Simulation summary

With DFT (PBE), we obtain for a neutral N self-interstitial (N_i) in ordered Al0.75Ga0.25N (#221) (32-atom cell, from the pure elements) (remark: doubtful: it includes the strain energy of another functional's geometry) a defect formation energy of 5.47 eV.
With DFT (PBEsol), we obtain for a neutral N interstitial defect (N_i) in Rh (27-atom cell, from the pure elements) a defect formation energy of 1.63 eV.
Calculations on a neutral P-on-Nb antisite defect (PNb) (site 1 of 3) in ordered Ta0.25Nb0.75As0.25P0.75 (#8) (24-atom cell, from the pure elements) with PET-OMat-S (machine-learned potential) yield a defect formation energy of 3.24 eV.
Calculations on a neutral Ge vacancy defect (VGe) in Hf3Ge2 (#127) (30-atom cell, Hf-rich) with r2SCAN meta-GGA yield a defect formation energy of 1.54 eV.
With DFT (PBE), we obtain for a neutral H interstitial defect (H_i) in Ir6MoTi5 (#6) (24-atom cell, from the pure elements) (remark: doubtful: it includes the strain energy of another functional's geometry) a defect formation energy of 0.15 eV.
Calculations on a neutral Sc-on-In antisite defect (ScIn) in ordered Sc0.5In0.5N (#12) (32-atom cell, from the pure elements) with DFT-LDA (remark: doubtful: it includes the strain energy of another functional's geometry) yield a defect formation energy of -4.77 eV.
Calculations on a neutral Si vacancy defect (VSi) (next to 2 Ge and 2 Si) in ordered Si0.5Ge0.5 (#26) (24-atom cell, Ge-rich) with MS2 (remark: doubtful: it includes the strain energy of another functional's geometry) yield a defect formation energy of 3.24 eV.
With DFT-LDA, we obtain for a neutral Nb vacancy defect (Va_Nb) (site 1 of 2) in VNb2HfC4 (#160) (32-atom cell, from the pure elements) (remark: doubtful: it includes the strain energy of another functional's geometry) a defect formation energy of 5.68 eV.
With PET-MAD-S 1.6+D3(BJ) (machine-learned potential), we obtain for a neutral Hf vacancy defect (VHf) in PtHfSi (#62) (24-atom cell, from the pure elements) a defect formation energy of 3.79 eV.
With DFT (PBE), we obtain for a neutral Sr vacancy (9-fold site) in SrTiO3 (P63/mmc) (30-atom cell, from the pure elements) (remark: doubtful: it includes the strain energy of another functional's geometry) a defect formation energy of 8.50 eV.
With MACE-MPA-0+D3(BJ) (machine-learned potential), we obtain for a neutral Mg vacancy in MgZnO2 (R-3m) (28-atom cell, from the pure elements) a defect formation energy of 6.54 eV.
With r2SCAN meta-GGA, we obtain for a neutral H interstitial defect (H_i) in MoW2Si6 (#21) (36-atom cell, from the pure elements) (remark: doubtful: it includes the strain energy of another functional's geometry) a defect formation energy of 2.26 eV.